DFT results

We ran r2SCAN meta-GGA on manganese diffusing by the vacancy mechanism in tetragonal niobium trialuminide (I4/mmm, No. 139) (Al-site substitutional–vacancy pair, vacancy also on the Al site) and found that its Bader charge of Mn (in the lowest state) is -0.17 e, its magnetic moment of Mn (in the lowest state) is 3.67 μB, its relaxation volume (in the lowest state) is -1.2 Å³, its shortest Mn-Al distance (in the lowest state) is 2.69 Å and its shortest Mn-Nb distance (in the lowest state) is 2.87 Å.